Calculated properties

I2O4Pb3Se (space group Amm2) / r²SCAN+rVV10 (remark: doubtful) / hole effective mass (harmonic mean over directions) 0.810 m_0
CoRuSc2 (space group Fm-3m) / TPSS / calculated band-gap energy 0.0 eV
GeO4Ti (space group Cmmm) / PET-OMAD-S+D3(BJ) (machine-learned potential) (remark: without LO-TO splitting) / ω_max(Γ) 806 cm^-1
Mg2O4Si (space group I-42d) / M06-SX / calculated band-gap energy 6.8 eV [observed: Mg2O4Si (forsterite, olivine, Pnma): band gap 8.8 eV (approximate)]
ordered Cd0.6Zn0.4Te (space group I-4m2) / AK13 / hole effective mass (harmonic mean over directions) 0.334 m_0
Sr2ZnO3 (space group Immm) / PBEsol / average volume per atom 14 Å^3/atom
Rb2KTlI4 (space group P2/m) / LDA / bulk elastic modulus 17 GPa
ordered Hf0.5Zr0.5O2 (space group I41/a) / MS0 / ΔHf -3.7 eV per atom
Ge8Pb3Si5 (space group R3m) / PET-OMAD-S (machine-learned potential) / Voigt–Reuss–Hill shear modulus 23.22 GPa / modulus of elasticity (Hill average) 61.30 GPa / C11 90.94 GPa / C12 38.53 GPa / C13 36.67 GPa / C33 106.6 GPa
GeSSe (space group P21/m) / HSE06 / calculated band-gap energy 0.5 eV
AgS2Y (space group I41/amd) / optB88-vdW (remark: without LO-TO splitting) / ω_max(Γ) 286 cm^-1
LaOsSi3 (space group I4mm), -3% biaxial strain in the (001) plane, other dimensions held / PET-OMat-S (machine-learned potential) / softest optical mode frequency at q = 0 (negative if unstable) 122.8 cm^-1
Cu3Sc (space group P63/mmc) / AM05 / ΔHf -0.1 eV per atom
ordered Sc0.5Ga0.5YN2 (space group Cmmm) / HSE06 / calculated smallest direct gap 1.695 eV
Al8CaLa3 (space group P3m1) / r2SCAN / D_calc 4.193 g/cc / average distance from each atom to its closest neighbor 2.991 Å / length of lattice vector a 5.736 Å / c-axis lattice parameter 9.348 Å / Ca-site bond length averaged over the 16 nearest neighbours 3.393 Å
NaO8W2Y (space group I-4) / r2SCAN (remark: doubtful) / hole effective mass (harmonic mean over directions) 2.193 m_0
Ag2Ga2GeO6 (space group C2/m), at 6 GPa / PBEsol / calculated band-gap energy 1.1 eV
ordered Sr0.5Ca0.5I2 (space group P2/m), +2% biaxial strain in the (100) plane / r²SCAN+D3(BJ) / average volume per atom 44 Å^3/atom
AlCoRu (space group Cmcm) / PET-OMat-S (machine-learned potential) (remark: without LO-TO splitting) / ω_max(Γ) 397 cm^-1
NaRbSe2Zn (space group I-4m2) / mBEEF / ΔHf -1.0 eV per atom
Pt5Rh (space group C2/m), +2.4% uniaxial strain along [100] / PBEsol / softest optical mode frequency at q = 0 (negative if unstable) 84.58 cm^-1
Ca2O3V (space group Immm), -1.6% uniaxial strain along [010] / HSE06 / average volume per atom 12 Å^3/atom
AgAs4Au2Ba4Cu (space group Imm2) / PET-MAD-S 1.6 (machine-learned potential) / Voigt–Reuss–Hill shear modulus 30.88 GPa / modulus of elasticity (Hill average) 77.33 GPa / highest zone-center phonon frequency of the computed cell 175.9 cm^-1 / excess enthalpy over a mechanical mixture of P-6m2 Ba2AuCuAs2 and P-6m2 Ba2AuAgAs2 -2.568 meV per atom / Poisson's ratio (Voigt–Reuss–Hill average) 0.252 / longitudinal sound velocity vl (polycrystalline) 3.585 km/s
Au5CaZn (space group I-4m2) / PBEsol / bulk resistivity at room temperature 18 μΩ-cm